First-principles data

* SrMn2O4 (space group P21/m): r2SCAN enthalpy of formation -2.4 eV per atom
* sodium cuprate(III) (space group Cmcm, No. 63): r2SCAN enthalpy of formation -1.1 eV per atom
* D019 Ir<sub>3</sub>Mo: r2SCAN enthalpy of formation -0.4 eV per atom
* Mn2CrHf2N5 (space group R-3m): r2SCAN+rVV10 enthalpy of formation -1.3 eV per atom
* HgLu<sub>3</sub>C (space group Pm-3m, No. 221): r2SCAN enthalpy of formation -0.5 eV per atom
* Bi<sub>7</sub>Mg<sub>8</sub>Gd<sub>2</sub> (space group R-3m, No. 166): r2SCAN+rVV10 enthalpy of formation -0.5 eV per atom
* PrKI<sub>6</sub> (space group P2/m, No. 10): r2SCAN+rVV10 enthalpy of formation -1.2 eV per atom
* Sc<sub>2</sub>GdLaO<sub>6</sub> (space group Pmc2<sub>1</sub>, No. 26): PBE enthalpy of formation -3.5 eV per atom
* LaNa<sub>2</sub>SbSe<sub>4</sub> (space group P2/m, No. 10): r2SCAN+rVV10 enthalpy of formation -1.4 eV per atom
* NaCs<sub>5</sub>S<sub>2</sub> (space group I4/mcm, No. 140): PBE enthalpy of formation -0.7 eV per atom
* Ta<sub>2</sub>ZrSi (space group I4<sub>1</sub>/amd, No. 141): PBE enthalpy of formation -0.5 eV per atom
* BeTlF<sub>3</sub> (space group Pnma, No. 62): r2SCAN+rVV10 enthalpy of formation -2.9 eV per atom
* ReCr<sub>2</sub>O<sub>6</sub> (space group P4<sub>2</sub>/mnm, No. 136): r2SCAN+rVV10 enthalpy of formation -2.2 eV per atom
* La2Ni11Al6 (space group R-3m): r2SCAN enthalpy of formation -0.5 eV per atom
* Mo<sub>2</sub>CeO<sub>7</sub> (space group I4/mmm, No. 139): r2SCAN+U enthalpy of formation -2.4 eV per atom
* NaClO<sub>4</sub>He<sub>4</sub> (space group P-42m, No. 111): PBE0 enthalpy of formation -0.3 eV per atom
* MoNaK<sub>2</sub>F<sub>6</sub> (space group Fm-3m, No. 225): r2SCAN enthalpy of formation -2.9 eV per atom
* Sr<sub>4</sub>LiAsSe<sub>3</sub> (space group P3m1, No. 156): r2SCAN enthalpy of formation -2.0 eV per atom
* FeBi<sub>2</sub>O<sub>2</sub>F<sub>4</sub> (space group P2<sub>1</sub>/c, No. 14): r2SCAN+U enthalpy of formation -2.2 eV per atom
* MgMnHF3 (space group Cc): r2SCAN+U enthalpy of formation -2.6 eV per atom
* TcLi<sub>2</sub>Br<sub>6</sub> (space group P-31m, No. 162): r2SCAN+rVV10 enthalpy of formation -1.0 eV per atom
* potassium azide (space group R-3m, No. 166): r2SCAN+rVV10 enthalpy of formation -0.2 eV per atom [experiment: KN3 (I4/mcm): formation enthalpy = -1.4 kJ/mol (298 K)]
* Rh<sub>6</sub>SrSb<sub>4</sub> (space group P-6m2, No. 187): r2SCAN enthalpy of formation -0.6 eV per atom
* CaTm4C2O3 (space group R-3m): r2SCAN enthalpy of formation -2.3 eV per atom